We ran r2SCAN on Y2GeSi2 (space group Immm, #71) and found that its phonon-limited resistivity at 300 K is 27.5 μΩ cm. When AlAg2Y3 (space group P-3m1, #164) is calculated with r2SCAN, the phonon-limited resistivity at 300 K is 58.1 μΩ cm. We ran r2SCAN on CuRu2Sc3 (space group P4/mmm, #123) and found that its phonon-limited resistivity at 300 K is 10.1 μΩ cm. We ran PBEsol on AlAg3 (space group P63/mmc, #194) and found that its phonon-limited resistivity at 300 K is 6.2 μΩ cm. Experiment gives AlAg3 (P4332) a resistivity of 36.4 μΩ cm (298 K, printed as conductivity). When NiMo3 (space group Cmmm, #65) is calculated with PBEsol, the phonon-limited resistivity at 300 K is 14.7 μΩ cm. When SnMg7 (space group P-6m2, #187) is calculated with r2SCAN, the phonon-limited resistivity at 300 K is 14.6 μΩ cm. When Cu2RuTi (space group P4/mmm, #123) is calculated with r2SCAN, the phonon-limited resistivity at 300 K is 14.1 μΩ cm. We ran r2SCAN on La3N2S (space group P-3m1) and found that its phonon-limited resistivity at 300 K is 37.2 μΩ cm. When hexagonal close-packed Lu is calculated with PBEsol, the phonon-limited resistivity at 300 K is 37.6 μΩ cm. Experiment gives it a resistivity of 58.1 μΩ cm (300 K, electrical conductivity). When AlTiB4 (space group P6/mmm, #191) ((1,1) superlattice) is calculated with r2SCAN, the phonon-limited resistivity at 300 K is 11.5 μΩ cm. When ScPtSn (space group P63mc) is calculated with r2SCAN, the phonon-limited resistivity at 300 K is 36.9 μΩ cm. When AgAu4 (space group I4/mmm, #139) is calculated with PBEsol, the phonon-limited resistivity at 300 K is 2.7 μΩ cm. We ran PBEsol on PdMoTiHf (space group P4mm, #99) and found that its phonon-limited resistivity at 300 K is 19.9 μΩ cm. When PtCoSi4 (space group R-3m, #166) is calculated with PBEsol, the phonon-limited resistivity at 300 K is 12.0 μΩ cm. When AgNi2InSb (space group P3m1) (on the lattice of CoNi2InSb) is calculated with r2SCAN, the phonon-limited resistivity at 300 K is 7.5 μΩ cm. When ZnTaHf (space group Ima2, #46) is calculated with PBEsol, the phonon-limited resistivity at 300 K is 47.1 μΩ cm.